{"formula": "VRhIr4", "sg": "Cmmm", "case": "193Ir nuclear gamma resonance (NGR) spectrum", "xc": "r²SCAN", "site-averaged isomer shift δ_IS (rel. to Ir metal) [mm/s]": 0.52}
{"formula": "CaAtF", "sg": "P4/nmm", "xc": "HSE", "calculated direct gap E_g^dir [eV]": 4.14, "calculated band-gap energy (incl. SOC) [eV]": 3.19, "calculated direct band gap with SOC [eV]": 3.19}
{"formula": "Ti3Pd4Al2", "sg": "C2/m", "xc": "r²SCAN", "single-crystal elastic constant C46 [GPa]": -16.9}
{"formula": "V6RhGe", "sg": "Pm-3", "xc": "r²SCAN", "nearest-neighbour V–V distance [angstrom]": 2.35, "d_NN(V–Rh) [angstrom]": 2.65, "d_NN(V–Ge) [angstrom]": 2.66}
{"formula": "CeTeCl", "sg": "Pnma", "xc": "r2SCAN+rVV10", "density-of-states mass of conduction electrons [m_0]": 37, "conduction-band effective DOS at 300 K [cm^-3]": 5.7e+21, "energy separation to the next conduction band of the same spin [eV]": 0.00, "hole effective mass m_h* [m_0]": 28, "hole density-of-states effective mass [m_0]": 11, "N_V (300 K) [cm^-3]": 9.1e+20}
{"formula": "LaCo2Al3", "sg": "Cmcm", "xc": "r²SCAN", "average cobalt spin moment with its induced spin polarisation included [μ_B]": 1.08}
{"formula": "CsPm(SO4)2", "sg": "P-3", "xc": "r²SCAN", "remark": "4f levels left out", "E_above_hull [meV atom⁻¹]": 0.0, "theoretical density [g/cm³]": 3.51}
{"formula": "POF3", "sg": "P-3m1", "xc": "r2SCAN+rVV10", "mean atomic volume [Å^3/atom]": 13.9}
{"formula": "EuCu2Si2", "sg": "I4/mmm", "case": "151Eu nuclear gamma resonance (NGR) spectrum", "xc": "r²SCAN", "Eu isomer shift relative to EuF3 [mm/s]": -7.0, "Eu quadrupole coupling constant [mm/s]": 3.27, "electric field gradient V_zz at Eu [×10²¹ V/m²]": 2.60, "η_Q(Eu)": 0.07}
{"formula": "LiMnI4", "sg": "P2/m", "xc": "HSE", "magnitude of the largest Mn magnetic moment within atomic spheres [μ_B]": 4.36, "magnitude of the largest I magnetic moment within atomic spheres [μ_B]": 0.12}
{"formula": "K2Ru(SO4)2·6H2O", "sg": "P21/c", "xc": "r2SCAN shifted to the HSE06 gap", "direct absorption onset at α = 1 μm⁻¹ [eV]": 7.27, "calculated absorption onset relative to the band gap [eV]": 3.14, "direct absorption onset at α = 10 μm⁻¹ [eV]": 8.72, "linear absorption coefficient (direct transitions, 589 nm) [per μm]": 0.00, "theoretical maximum power conversion efficiency of a 0.5 μm thick solar cell from direct absorption [%]": 0.0}
{"formula": "Ni2Cu3", "sg": "R-3m", "xc": "r²SCAN", "bare plasma frequency ω_pl [eV]": 5.70, "RMS Fermi velocity [×10⁵ m/s]": 3.93, "interconnect figure of merit ρλ [×10⁻¹⁶ Ω m²]": 7.56, "lowest Drude plasma frequency [eV]": 4.40, "largest principal plasma frequency [eV]": 6.25, "ρλ along the most favorable axis [×10⁻¹⁶ Ω m²]": 6.16}
{"formula": "TiRuIrPt", "sg": "Pmmm", "xc": "r²SCAN", "reflectance at 450 nm [%]": 66, "reflectance at 550 nm [%]": 64, "reflectance at 633 nm [%]": 62, "reflectance at 650 nm [%]": 61}
{"formula": "La2Co2Cl", "sg": "P-6m2", "xc": "r²SCAN", "nearest-neighbour Co–Co distance [angstrom]": 2.33, "d_NN(La–Co) [angstrom]": 3.03, "d_NN(La–Cl) [angstrom]": 3.26}
{"formula": "Mg2Pd4Ga3", "sg": "C2/m", "xc": "r²SCAN", "average Bader volume of Mg [Å³]": 5.5, "average Bader volume of Pd [Å³]": 20.9, "average Bader volume of Ga [Å³]": 15.2}
{"formula": "WMoTe2S2", "sg": "P-6m2", "xc": "r2SCAN+rVV10", "average W Bader charge [e]": 1.50, "average Mo Bader charge [e]": 0.60, "average Te Bader charge [e]": -0.28, "average S Bader charge [e]": -0.77}